trigonal B2CaPd8Y [P-31m] / HSE06 hybrid DFT / density of states within about 0.4 eV of the Fermi level: 0.227 states/eV per atom
tetragonal Pd5Ti3 [P4/mmm], Nb atom occupying a Pd lattice site (next to 9 Pd and 5 Ti), 1 in 20 / GGA-PBEsol / density of states within about 0.4 eV of the Fermi level: 0.863 states/eV per atom